DFT results

When Y on Al's site next to a vacancy of N in wurtzite AlN (P63mc) (charge -1, spin 1, about Cs symmetry, nucleus: N with 4 Al at 1.87 to 1.94 Å, 3.56 Å from the atom with the most spin, mean of 2 alike) is calculated with HSE06 (remark: the ground state is unsure), the isotropic ¹⁴N hfcc is 13.7 MHz, the dipolar hyperfine coupling T of ¹⁴N (A∥ = A_iso + 2T) is 1.27 MHz, the e²Qq/h (¹⁴N) is -0.22 MHz, the quadrupole asymmetry parameter is 0.69, the net spin within the atom's Voronoi cell is 0.064 electrons and the site-projected net spin of s character (PAW sphere) is 0.009 electrons.